La6ON5 [#12] by r2SCAN => colour CIELAB (L*) 51, colour CIELAB (a*) -1, colour CIELAB (b*) 0.00, colour CIELAB (C*) 1
NiMoP [#62] by r2SCAN => absorption of a small sphere in water (400 to 700 nm) 11 μm²/μm³, absorption of a small sphere in water (700 to 1350 nm) 4.9 μm²/μm³
CaSrSbF2 [#107] by r2SCAN => plasma frequency 4.49 eV, rms Fermi velocity 10.9 ×10⁵ m/s, resistivity times mean free path 26.4 ×10⁻¹⁶ Ω m², lowest plasma frequency 0.19 eV, highest plasma frequency 5.50 eV, resistivity times mean free path along best axis 17.6 ×10⁻¹⁶ Ω m²
Ba3Ti2VO8 [P-3m1] by r²SCAN+U => largest spin moment within a sphere 2.18 μB
YbK6Br8 [#225] by r²SCAN+rVV10 shifted to the HSE06 gap => refractive index at long wavelengths 1.57, electronic permittivity 2.46, refractive index at 589 nm 1.59, Abbe number 32, onset of direct absorption at 1 per μm 3.91 eV, calculated onset above band gap 1.12 eV
AlInLi2Te4 [#82] by r²SCAN+rVV10 => nearest neighbours (Al–Te) 2.62 Å, nearest neighbours (Li–Te) 2.73 Å, nearest neighbours (In–Te) 2.80 Å
K3MgTi7O16 [P1] by r²SCAN+U => volume 13.4 Å³ per atom
Rh5NiMg6 [#71] by r2SCAN => field gradient Vzz (Ni) 0.67 ×10²¹ V/m², field gradient's asymmetry (Ni) 0.48, quadrupole coupling size (Ni) 2.63 MHz, highest NQR line (Ni) 1.37 MHz
Si2N3H [Cmc21] by r2SCAN => electron density of states mass 0.46 m_e, effective density of conduction states at 300 K 7.9e+18 per cm³, distance to the next conduction band 0.36 eV, hole mass 2.2 m_e, hole density of states mass 5.9 m_e, effective density of valence states at 300 K 3.6e+20 per cm³
PdTaGe [#62] by r2SCAN => nearest neighbours (Pd–Ge) 2.44 Å, nearest neighbours (Ta–Ge) 2.72 Å
Ir2Rh3Ba2B4 [#69] by r2SCAN => interband ε2 (3 eV) 11, interband ε2 (5 eV) 9.1
Ti4MgLa3O12 [#1] by r²SCAN+U => field gradient Vzz (Mg) -2.01 ×10²¹ V/m², field gradient's asymmetry (Mg) 0.11, quadrupole coupling size (Mg) 9.67 MHz, highest NQR line (Mg) 2.89 MHz